Calculated properties

Compound, Space group, Theory, Work function [eV]
(110) tetragonal Nb3Ga surface, P42/n, r2SCAN+rVV10, 4.11